Calculated properties

DFT-HSE06 gives a Si_{i} center in zinc-blende cadmium(II) sulfide a r_min(Si–S), charge state q = 0 of 2.06 Å.
DD-RSH-CAM gives Si on Hf's site in 1T-HfS2 in P-3m1 (remark: this charge state isn't settled) a r_min(Si–S), charge state q = +2 of 2.13 Å, an off-center displacement of Si (charge state +2) of 0.71 Å, a r_min(Si–S), charge state q = 0 of 2.33 Å, an off-center displacement of Si (charge state 0) of 0.00 Å, a r_min(Si–S), charge state q = -1 of 2.35 Å and an off-center displacement of Si (charge state -1) of 0.01 Å.
r2SCAN+rVV10 predicts that a Si_{i} center in 3R-molybdenum(IV) sulfide has a r_min(Si–S), charge state q = 0 of 2.16 Å.
r2SCAN+rVV10 gives a Si_{i} center in 2H-tungsten disulphide (remark: this charge state isn't settled) a r_min(Si–S), charge state q = -2 of 1.94 Å.